Simulation summary

Co5Fe4Ge3O16 in P-4m2; r2SCAN meta-GGA; density 5.67 g/cm³; energy above competing phases 38 meV/atom; cohesive energy 5.04 eV/atom; states at Fermi level 0.23 per eV per atom
Co3NbN4 in P-43m, double counting: fixed, kelvin: 600; PBEsol+DMFT at 600 K with no U on the anions and a fixed double counting; magnetic ions' share of the states at the poorer edge of the gap by DMFT, taken as 0 if there is no gap or a wide band sets it 0.0 %
Pb2SeF2 in P-3m1; HSE06 hybrid DFT; calculated band gap 2.31 eV
double perovskite cesium sodium bismuth chloride; r2SCAN meta-GGA; energy of formation -1.88 eV/atom
RbPaS3 in Pm-3m; HSE06 hybrid DFT; calculated least direct gap 2.10 eV
VMn6Ge6 in Immm; r2SCAN meta-GGA; volume 13.9 Å³/atom
Lu2AuIn in Fm-3m; r2SCAN meta-GGA; volume 23.2 Å³/atom
GdPaO4 in R-3m; DFT (PBE); energy of formation -3.67 eV/atom
LiH2(BH4) in I4_1md; HSE06 hybrid DFT; energy of formation -0.23 eV/atom
PaPtGe in P3m1; r2SCAN meta-GGA; energy above competing phases -140 meV/atom; states at Fermi level 0.71 per eV per atom
Hg2AuTe2F in P-1; r²SCAN+D4; density 9.34 g/cm³
Na2Ta3Cl9 in C2/m; r²SCAN+rVV10; volume 22.6 Å³/atom